First-principles data

P substituting for S adjacent to Cl substituting for S in molybdenite (MoS2) in P63/mmc, No. 194 (2H polytype, at the measured lattice, charge 0, atom: Mo with 4 S at 2.39 to 2.40 Å, 1 P at 2.43 Å and 1 Cl at 2.46 Å, 2.4 Å from the defect) was studied in HSE06 ΔSCF on r²SCAN geometries (remark: such values missed their lab check, which had only other elements), where its Mo 3d BE shift vs. pristine crystal equals -0.10 eV.
Within r²SCAN+rVV10, Si2H6 adsorbed on the clean La2O3(0001) surface of the hexagonal phase (not dissociated, surface concentration 0.83E14 cm-2) (remark: at best metastable, as a reacted form is lower in r2SCAN+rVV10) is found to have a surface deformation energy of 0.55 eV, an adsorbate distortion energy of 2.01 eV, an adsorbate-surface interaction energy E_int at the adsorbed geometry of -3.28 eV and a dispersion component of the adsorption energy from the nonlocal correlation functional of -0.31 eV.
solid Er(C5H4SiMe3)3 (C5H4SiMe3 has SMILES C[Si](C)(C)c1cc[cH-]c1) (molecular crystal, space group Pbca, 8 formula units per primitive cell, an ordered model of a disordered crystal) was studied in r²SCAN+rVV10//rev-vdW-DF2 (remark: the same calculation in rev-vdW-DF2 missed its lab check on differences between like compounds), where its E_sub (no ZPE or thermal corrections) equals 154.9 kJ mol⁻¹ and its estimated sublimation enthalpy ΔH_sub at 298 K (static ΔE_sub − 2RT) equals 149.9 kJ mol⁻¹.
An O atom (bonded to 2 In and 1 Ga; to 1 In, 1 Ga and 1 Zn without the defect; 3.27 Å from the defect) at interstitial H (charge -1; as a hydroxyl; nearest metals Ga at 2.3 Å, In at 2.6 Å, In at 2.8 Å, In at 2.8 Å and Ga at 3.0 Å) in amorphous 3:1:2 indium-gallium-zinc oxide was studied in r2SCAN meta-GGA (remark: not checked against measurements; a learned potential made the glass; it may ionize in a larger cell; metals trap two of the electrons, and in HSE06 such forms are almost never as stable as charge +1; without the cell's charged background, about 0.2 eV higher per unit of positive charge; with the core hole its sign may differ), where its initial-state ΔBE(O 1s) vs. the O mean in the defect-free film equals -0.47 eV and its defect-induced initial-state shift in the O 1s binding energy of the same atom equals -0.37 eV.
polar orthorhombic (Pca21) ZrO2 with Mg on 6.25% of the cation sites and Ta on 12.5% of the cation sites (stress-free, one quasi-random Zr26Ta4Mg2O64 cell, uniform polarization reversal through the tetragonal structure) was studied in DFT-LDA (remark: not checked against measurements), where its polarization switching barrier equals 36.4 meV per formula unit, its total energy change on polarization reversal with the dopant configuration frozen equals -5.6 meV per formula unit and its spontaneous polarisation along c, taken as half the switched charge equals 55.4 μC/cm2.
An ordered monolayer of the phosphonic acid C6H2F5O3P (R-PO(OH)2 → RPO3H* + H*, R = pentafluorophenyl, H* on a surface anion) on pristine m-WO3(001) was studied in rev-vdW-DF2 (remark: this kind of calculation missed its lab check; at one density or more, protons moved, so the layer isn't quite the equation's product), where its molecular surface concentration (1.84 or 3.69, whichever has the lower energy per molecule) equals 3.69 molecules/nm².
One impact of a neutral 25 eV Kr atom on Si0.5Ge0.5(100)-(2×1):Cl surface with one Cl bonded to each dimer atom (at normal incidence onto a 0 K slab, aimed 0.1 Å from the highest Si, flight line 0.64 Å from Cl (height 1.9 Å above the top) and 0.10 Å from Si (at the top)) was studied in r²SCAN molecular dynamics (remark: not checked against measurements; one trajectory, not a mean), where its exit energy of the reflected Kr equals 1.10 eV, its percentage of initial kinetic energy retained by the reflected krypton equals 4.4 %, its θ_out of reflected Kr w.r.t. the surface normal equals 12 degrees and its change in flight direction of the Kr projectile on reflection equals 168 degrees.
A surface Ge atom (bonded to 3 Ge, and to Al of the adsorbate; 0.1 Å above the adsorbate-free surface's top heavy atom) beside the adsorbed product of the step Ge-H* + AlMe2(OiPr) → Ge-AlMe(OiPr)* + CH4 on Ge(100)-(2×1), with one H on each dimer atom (coverage 0.78 per nm²) was studied in HSE06 ΔSCF on r²SCAN+rVV10 geometries (remark: its lab check passed, but had no case like this; a 3p hole stands in for the 3d one; the product may have lower forms), where its Ge 3d5/2 core ionization energy (relative to the vacuum level of the surface with no adsorbate, calibrated using one experimental peak) equals 33.52 eV and its Ge 3d5/2 CLS relative to the substrate component equals -0.18 eV.
Within ωB97X-D3(BJ), the reactant complex of the gas-phase ligand exchange SiHCl2CH3 + Al(CH3)3 → SiCl2(CH3)2 + AlH(CH3)2 (singlet) is found to have a d(Al–H) for the bond formed by the reaction of 3.36 angstrom and a MBO of the Al–H bond that forms in the reaction of 0.00.
Ni substituting for Ga in corundum-type Ga2O3 (1 × 10^20 defects per cm^3, each with charge -1 and 2 unpaired electrons, no scattering by free carriers, mean over crystal directions) was studied in PBEsol (partly with r²SCAN force constants) + T-matrix and Boltzmann transport (remark: the same calculation in r2SCAN missed its lab check on dopants that give free carriers; leaves out scattering by the defect's spin or reorientation), where its LTC at room temperature with the defect modelled solely by its mass difference ΔM equals 15.2 W/m·K.
Within PBE0-D4//rev-vdW-DF2, the sublimation 1/2 Mn2(C9H20N3)2(hmds)2(s) → MnC15H38N4Si2(g) (C9H20N3 has SMILES CCN(CC)C(=[N-])N(CC)CC) (molecular crystal, space group P-1, 2 formula units per primitive cell) (remark: the same calculation in rev-vdW-DF2 missed its lab check on differences between like compounds; the crystal's bond lengths may be wrong, to judge by measurements) is found to have an E_sub (no ZPE or thermal corrections) of 208.5 kJ mol⁻¹ and an estimated sublimation enthalpy ΔH_sub at 298 K (static ΔE_sub − 2RT) of 203.5 kJ mol⁻¹.
Within HSE06 hybrid DFT, Ti substituting for Ga in 3C-GaP (charge 0, spin 1/2, about D2 symmetry, nucleus: Ti with 4 P at 2.42 to 2.43 Å, part of the defect and with the most spin) (remark: transition-metal guests' couplings missed their lab check; the orbital term is left out, and may be large) is found to have an A_dip(⁴⁷Ti) (A∥ = A_iso + 2A_dip) of 13.4 MHz.
Hf substituting for Ir in orthorhombic IrSi in Pnma, No. 62 was studied in RPBE on r²SCAN geometries (remark: not checked against measurements), where its heat of solution of hafnium (references: bulk Hf and bulk Ir) equals 0.33 eV.
Sr substituting for Hf adjacent to N substituting for O in monoclinic HfO2 in P21/c, No. 14 (most stable geometry for each charge state) was studied in r2SCAN meta-GGA (remark: not checked against measurements), where its relaxation volume in charge state +2 with the Fermi level at the valence band maximum equals 12.3 Å³ and its relaxation volume of the defect with charge +2, electron chemical potential at the CBM equals 14.0 Å³.
The nearest metal to an H on metal at an O vacancy holding one H (charge +1) in amorphous Ga-Zn oxide (Ga:Zn = 2:1) was studied in LAK ΔSCF on r²SCAN geometries (remark: not checked against measurements; a learned potential made the glass; some sites include a lasting rearrangement of the glass), where its 1σ width of the Ga 2p core-level shift (CLS) distribution for the 23 sites where that species is Ga equals 0.35 eV.
Within HISS, a vacancy on the Ga sublattice adjacent to Al substituting for Zn in monoclinic ZnGaInO4 in P2/m, No. 10 (ordered-cation model, N↑ − N↓ equivalent to 1 μB at q = -1 and 0 μB at q = -2) (remark: one charge is never the lowest (negative U); the same atoms are lower as another defect; such values missed their lab check) is found to have a spectral width of the emission at T = 0 K (h⁺ capture, initial q = -2) of 0.49 eV.